Calculated properties

| Crystal | Symmetry | Method | Remark | RuPtO4–IrPtO4 mixing energy (Cmmm endmembers as reference) [meV atom⁻¹] |
|---|---|---|---|---|
| IrRuPt2O8 | Immm, orthorhombic | HSE06 | doubtful: the cell and its end members may not have kept one structure | -77.75 |